{"formula": "Ga2ZnZr", "sg": "P4/mmm, #123", "case": "at 1.5 GPa", "xc": "DFT-PBEsol", "electronic DOS in a window of about ±0.2 eV centered on the Fermi energy [states/eV per atom]": 0.235, "⟨vF⟩ [10⁵ m/s]": 9.270}
{"formula": "Cu2IrTi", "sg": "Pmm2, #25", "xc": "DFT-r2SCAN", "electronic DOS in a window of about ±0.2 eV centered on the Fermi energy [states/eV per atom]": 0.508, "⟨vF⟩ [10⁵ m/s]": 3.703, "directionally averaged bare plasma frequency [eV]": 3.981, "ρ0λ averaged over transport directions [10⁻¹⁶ Ω m²]": 13.74}
{"formula": "MgRh2Y2", "sg": "Immm, #71", "xc": "DFT-PBEsol", "electronic DOS in a window of about ±0.2 eV centered on the Fermi energy [states/eV per atom]": 0.535}
{"formula": "TiCuB", "sg": "Cmcm", "case": "-0.75% biaxial strain in the (001) plane", "xc": "DFT-PBEsol", "electronic DOS in a window of about ±0.2 eV centered on the Fermi energy [states/eV per atom]": 0.346, "strain energy per atom [meV per atom]": 1.498, "half-trace of the in-plane stress tensor (compression negative) [GPa]": -2.995}